First-principles data

With DFT (r2SCAN), we obtain for the CsCl-type NiAl(110) / F (3.4 atoms/nm²) / CsCl-type NiAl(110) stack (written bottom/top, parallel close-packed rows) (remark: an idealized interface) a mean Bader net charge q of the F atoms in the interfacial layer of -1.03 e, a shortest F–Al interatomic distance of 1.88 angstrom and a shortest F–Ni interatomic distance of 3.10 angstrom.